DFT results

[r2SCAN] YAu3Ga3 in P2_1/m, no. 11: resistivity–mean free path product along the worst axis = 32.3 ×10⁻¹⁶ Ω m²
[r2SCAN+rVV10] Ca5Al2Bi6 in Pbam, no. 55: resistivity–mean free path product along the worst axis = 216 ×10⁻¹⁶ Ω m²
[r2SCAN] Sc3Ir2Ga4 in C2/m, no. 12: resistivity–mean free path product along the worst axis = 21.0 ×10⁻¹⁶ Ω m²
[r2SCAN] Ni5ZnB2 in Immm, no. 71: resistivity–mean free path product along the worst axis = 22.8 ×10⁻¹⁶ Ω m²